DFT results

Crystal, Case, Method, Remark, "Change in apparent activation energy relative to the clean surface, both measured from the gas phase [eV]"
"HCHO(ads) → CH2(ads) + O(ads) on Ru(0001) with 1.3 nm⁻² of preadsorbed 2,3-dimethylbutadiene", "1.59 nm² cell, dmbd: 2,3-dimethylbutadiene", optB88-vdW//rev-vdW-DF2, the same calculation in rev-vdW-DF2 missed its lab check on clean surfaces' barriers; the clean surface's cell may differ in width, -0.05
the reaction Rh(acac)(CO)2* → Rh(acac)(CO)* + CO* on Rh(211) precovered with 7.9 O per nm², "1.78 nm² cell, acac: acetylacetonate", rev-vdW-DF2, this method missed its lab check on clean surfaces' barriers; it binds differently on the clean surface, 3.31
"elementary step ScCl3* → ScCl2* + Cl* on Al3Sc(111) (Al/Sc termination, C2H5 precoverage 5.2 nm⁻²)", surface cell area 1.16 nm², rev-vdW-DF2, "this method missed its lab check on clean surfaces' barriers; the saddle has no imaginary mode on a rigid slab; the layer rearranges into a higher form than its reference, and a lower one may exist; getting through the layer probably has a higher barrier; it binds differently on the clean surface", 1.66
step H2O* + Cl* → HCl* + OH* on Mo(321) with a preadsorbed Cl coverage of 7.2 nm⁻², surface cell area 1.11 nm², r²SCAN+rVV10//rev-vdW-DF2, the same calculation in rev-vdW-DF2 missed its lab check on clean surfaces' barriers; it binds differently on the clean surface, 0.72
reaction Co(Me-amd)2* → Co(CH3NC(CH3)NCH2)(Me-amd)* + H* on Co/Si-terminated CoSi(100) precovered with 5.1 CH3 per nm², "1.56 nm² cell, Me-amd: N,N'-dimethylacetamidinate", rev-vdW-DF2, this method missed its lab check on clean surfaces' barriers; the clean surface was searched harder than the layer; it binds differently on the clean surface, 2.24
the reaction H2* → 2 H* on Ir(111) precovered with 2.9 PF3 per nm², 1.03 nm² cell, r²SCAN+rVV10//rev-vdW-DF2, "the same calculation in rev-vdW-DF2 missed its lab check on clean surfaces' barriers; a stray imaginary mode, so a lower structure may lie near; the saddle is mainly another motion than the bond's breaking; the clean surface's value is doubtful", 0.00
"SiH3CH3* → SiH2CH3* + H* on O-precovered, Si-terminated Mo3Si(110) (17.0 O/nm²)", surface cell area 1.35 nm², rev-vdW-DF2, "this method missed its lab check on clean surfaces' barriers; the layer has a lower arrangement that the search missed; the surface itself rearranges; counts from the reactant's rearranged layer; the top may be too high, as its layer is in a higher form than the reactant's; the search may have missed a lower arrangement of the layer; may include a further rebuilding of the surface; it binds differently on the clean surface", 1.50
the reaction Ni(Cp)* → Ni(cyclo[CCHCHCHCH])* + H* on Si-terminated NiSi2(111) precovered with 15.6 Ni per nm², 1.15 nm² cell, optB88-vdW//rev-vdW-DF2, the same calculation in rev-vdW-DF2 missed its lab check on clean surfaces' barriers; it binds differently on the clean surface, -0.71